DFT results

H_{i} in trigonal RhSn4 (P3121) was studied in r2SCAN meta-GGA, where its binding energy of an extra hydrogen atom to the host lattice equals -0.61 eV, its ΔV on adding one H atom equals 7.2 Å3 and its change in total magnetic moment of the cell on adding one H atom equals 0.00 μB.